Computed values

Ag3 Pt1 (space group Pm3̄m)
functional: DFT (PBEsol)
Allen–Dynes log-average phonon frequency (SOC included): 11.7 meV
λ_ep⟨(ħω)²⟩ including spin–orbit effects: 27 meV²

C15 HfW₂
functional: DFT (PBEsol)
Allen–Dynes log-average phonon frequency (SOC included): 16.7 meV
λ_ep⟨(ħω)²⟩ including spin–orbit effects: 66 meV²